First-principles data

When randomly placed Cl atoms on N sites in TaN (P-6m2) (2.9 per 100 lattice sites, or 6% of the N sites) is calculated with DFT (PBEsol), the shortest distance from Cl to the nearest Cl is 4.19 Å, the shortest distance from Cl to the nearest N is 2.86 Å, the shortest distance from Cl to the nearest Ta is 2.30 Å, the shortest distance from N to the nearest N is 2.84 Å, the shortest distance from N to the nearest Ta is 2.16 Å and the shortest distance from Ta to the nearest Ta is 2.79 Å.
We ran HSE06 hybrid DFT on a boron dopant on a magnesium site in periclase (magnesia) (lowest-energy structure taken separately for each charge) (remark: not checked against measurements) and found that its relaxation volume (charge -1, Fermi level at the valence band top) is 10.9 Å³, its relaxation volume (charge -1, Fermi level at the conduction band bottom) is 0.5 Å³, its slope of the formation energy with tensile biaxial strain in the (001) plane (charge -1, Fermi level at the valence band top, minimum over orientations) is -255 meV/%, its slope of the formation energy with tensile biaxial strain in the (001) plane (charge -1, Fermi level at the valence band top, maximum over orientations) is -103 meV/%, its slope of the formation energy with tensile strain under uniaxial stress along [110] (charge -1, Fermi level at the valence band top, minimum over orientations) is -122 meV/% and its slope of the formation energy with tensile strain under uniaxial stress along [110] (charge -1, Fermi level at the valence band top, maximum over orientations) is -49 meV/%.
When interstitial C in zinc-blende GaSb (F-43m) (with the pure elements as reservoirs) is calculated with HSE06 hybrid DFT (remark: an unsure finite-size correction; a lower state may be missing; not converged with the cell's size; not checked against measurements), the formation energy with Fermi level at valence band top (charge -1) is 5.53 eV.
We ran HSE06-D3//r²SCAN+rVV10 on CH4 on the (101) surface of α-cristobalite SiO2 carrying 4.9 Si–CH3 groups per nm² (molecular adsorption, coverage 0.61 nm⁻²) (remark: not checked against measurements) and found that its adsorption energy (negative if bound) is -0.15 eV.
We ran PBE0-D3(BJ)/SMD//B3LYP-D4 with no outer waters and a literature proton hydration energy on the aqueous equilibrium [AsO3(OH)]²⁻ ⇌ [AsO4]³⁻ + H⁺ (remark: the same calculation in ωB97M-V/SMD missed its lab check; the method's mean absolute error on like measurements is 4.1 log units) and found that its pKa at 25 °C is 23.1.
When the [NbO(C2H3O2)(OH)3(H2O)]⁻ anion in water (distorted octahedral, singlet, ligand bound by 1 carboxyl O; ligand, in any protonation state: acetate) is calculated with B3LYP-D4/C-PCM with no outer waters, the bond length from Nb to the ligand's carboxyl O is 2.164 Å, the bond length from Nb to oxo is 1.748 Å, the shortest bond length from Nb to hydroxide is 1.973 Å, the longest bond length from Nb to hydroxide is 1.989 Å and the bond length from Nb to water is 2.469 Å.
When gaseous Zr(OMe)3(SMe) (name: (methanethiolato)trimethoxozirconium) is calculated with ωB97M-V//ωB97X-D3(BJ), the change in the cation's energy on relaxing from the neutral's geometry is -0.50 eV.
We ran CCSD(T)-corrected RPA+rSE//r²SCAN+rVV10 on BCl3 adsorbed on β-Si3N4(0001) with 6.0 NH2 and 6.0 NH per nm² (coverage 0.67 per nm², intact) (remark: not checked against measurements) and found that its adsorption energy (negative if bound) is -1.64 eV.
We ran RPBE//rev-vdW-DF2 on the reaction SiCl3OH* → SiCl2OH* + Cl* on Si-terminated Mo3Si(110) (remark: DFT didn't follow the whole path) and found that its energy of the transition state relative to the gas-phase reactant is 0.70 eV.
We ran LAK + defect scattering theory on aluminum at a substitutional site in Cu (copper) (Fm-3m) and found that its residual resistivity in the dilute limit is 1.31 μΩ cm per at.%.
When a silicon dopant on a hafnium site complexed with a carbon dopant on an oxygen site in baddeleyite-type hafnium dioxide (charge +4, at a 3-fold site of O, C1 symmetry, local vibrational mode: the highest of 3, mainly a stretch of O-C) is calculated with PBEsol at r²SCAN's lattice (remark: its lab check passed, but had no case like this), the harmonic wavenumber is 1495 cm-1.
When the recoil ejection of H from the surface of H/Ru(0001) at a coverage of 1.3 atoms/nm² (outermost H atom with 3 H-Ru bonds to the surface, recoil along the outward surface normal, 0.76 nm² cell, 0 K) is calculated with RPBE on r²SCAN geometries (remark: the same calculation in r2SCAN missed its lab check on differences between elements' cohesive energies), the frozen-atom removal energy (to take neutral H far away with every atom frozen) is 2.72 eV.